Sn3Ti5 (space group P63/mcm, no. 193) by r2SCAN meta-GGA => density of states within about 0.4 eV of the Fermi energy 0.837 states/eV per atom
Pb6S2Se3Te (space group P3m1, no. 156), neutral antisite Se on the S sublattice (site 1 of 2), supercell of 36 atoms by optB88-vdW => calculated widest DOS gap near the Fermi level E_F 0.433 eV, calculated gap between the highest occupied and lowest unoccupied levels 0.433 eV
Sc3SiSe(0 0 1) surface (space group P21/m, no. 11), 15.1 Å thick film by optB86b-vdW => density of states within about 0.2 eV of the Fermi energy 0.777 states/eV per atom
Ga2InAs2Sb(0 1 0) surface (space group Cm, no. 8), 6.3 Å thick film by HSE06 hybrid DFT => mean NN distance 2.515 Å, film thickness measured between the outermost atomic centers 4.827 Å, minimum atomic pair distance r_min 2.425 Å